DFT-PBE run on WVS2Se2 (No. 187), Sb(Se), substitution level 1/8 (remark: doubtful: it includes the strain energy of another functional's geometry) finished: substitution energy = 1.66 eV
PET-OMat-S (machine-learned potential) run on HfTiO4 (C2/m), Ta substituting for Hf, 1 in 6 finished: substitution energy = 1.83 eV
PET-OMat-S (machine-learned potential) run on WMoS4 (No. 187), Cl(S) (next to 3 W), substitution level 1/16 (remark: doubtful: it includes the strain energy of another functional's geometry) finished: substitution energy = 0.75 eV
PBE+D3(BJ) run on Sn3S2Se4 (No. 156), Sb(Sn) (site 3 of 3), substitution level 1/12 finished: substitution energy = 0.72 eV